First-principles data

[HSE06] RbCuTe (P4/nmm), +1% biaxial strain in the (001) plane: calculated band gap = 1.18 eV
[PBE0@PBE] 2H-SiC (P63mc), -1.2% biaxial strain in the (10-10) plane: calculated smallest direct gap = 5.676 eV [experiment: unstrained SiC (3C, F-43m): smallest direct gap = 5.8 eV (X5v-X1c critical point transition, assigned with band calculation, reflectivity)]